Computed values

Q: What does PET-MAD-S 1.6 (machine-learned potential) give for monoclinic Pd<sub>2</sub>InSb (P2<sub>1</sub>/c, no. 14)?
A: The cell volume per atom is 19.6 Å³ per atom.

Task: estimate the HSE06 hybrid DFT result for tetragonal Sc<sub>4</sub>AsTe<sub>3</sub> (I4/mmm, no. 139).
Answer: density of electronic states g(E) within roughly 0.4 eV on either side of the Fermi level 0.411 states/eV per atom

Q: What does HSE06 hybrid DFT give for substitutional Sc on the Zr site in orthorhombic ZrMoSi<sub>4</sub>C<sub>6</sub> (Pmm2, no. 25) (1 of 4 replaced)?
A: The energy of substitution is -0.10 eV.

Task: estimate the r²SCAN+rVV10 result for 1T-SnSe2 (P-3m1).
Answer: cell length a 3.830 Å and c 6.204 Å
In experiments on it, a = 3.81, c = 6.14 Å (single crystal).

Task: estimate the r2SCAN meta-GGA result for the (101) surface of tetragonal VIr<sub>2</sub> (I4<sub>1</sub>/amd, no. 141) (7.4-Å-thick slab).
Answer: magnetization M 0.09 μ_B/atom

Q: What does M05-2X give for a neutral In antisite on the Ga site (site 1 of 3) in rhombohedral InGa<sub>5</sub>P<sub>6</sub> (R3, no. 146) (24-site supercell)?
A: The calculated widest band gap in the vicinity of the Fermi level is 4.422 eV and the calculated electronic gap between occupied and empty levels is 4.422 eV.

Task: estimate the r2SCAN meta-GGA result for the (010) surface of CrIrNi (P21/m) (6.2 Å film).
Answer: mean nearest-neighbour (NN) spacing 2.476 Å, slab thickness d between the centres of the outermost atoms 4.123 Å and min. internuclear distance 2.440 Å

Q: What does r2SCAN meta-GGA give for substitutional Cu on the Mn site in tetragonal Mn<sub>4</sub>Al<sub>13</sub>Si<sub>4</sub> (I-4m2, no. 119) (1 of 8 replaced) (remark: doubtful)?
A: The density of electronic states g(E) within roughly 0.4 eV on either side of the Fermi level is 0.380 states/eV per atom and the electron spin polarization in an energy window around E<sub>F</sub> is 11.67 %.